We ran PBEsol on Mg2GeO4 in Fd-3m and found that its conduction-band effective mass is 0.32 mₑ.
When NiLa2N2 in I4/mmm is calculated with HSEsol, the near-Fermi-level density of states (DOS, window half-width ≈ 0.4 eV) is 0.175 states/eV per atom.
We ran HSE06 on the (101) surface of ordered Nb2W2.5Mo0.5 in P4/mmm (12.5 Å thick film) and found that its near-Fermi-level density of states (DOS, window half-width ≈ 0.2 eV) is 0.601 states/eV per atom.
When the (010) surface of ordered In0.75Ga0.25P0.25As0.75 in Cm (4.2 Å thick film) is calculated with HSE06, the surface energy is 0.45 J/m2.
We ran LDA on GaZnAgS3 in Cm and found that its conduction-band effective mass is 0.12 mₑ.
When ordered Sn0.5Si0.5 in P2_1 is calculated with PBEsol, the mass per unit volume is 5.394 g cm⁻³, the mean nearest-neighbour (NN) spacing is 2.537 Å, the unit-cell parameter a is 6.116 Å, the unit-cell edge length b is 6.141 Å, the cell length c is 7.219 Å and the lattice angle β of the conventional cell is 90.40 °.
When the (11-20) surface of AuNiPd2 in R-3m (5.5 Å thick film) is calculated with r2SCAN+rVV10, the near-Fermi-level density of states (DOS, window half-width ≈ 0.2 eV) is 0.644 states/eV per atom, the spin polarization ratio near the Fermi energy is -48.28 % and the largest local spin magnetic moment μ_spin is 1.194 μ_B.
When a Rb dopant on a K site (12-fold site) in tetragonal CrK₃O₈ in I4̄2m (sublattice concentration 1/6) is calculated with r2SCAN, the unit-cell parameter a is 6.758 Å, the cell length c is 7.561 Å, the average distance from the dopant site to its 12 nearest neighbors is 2.985 Å and the relative variation of the volume per atom is 1.994 %.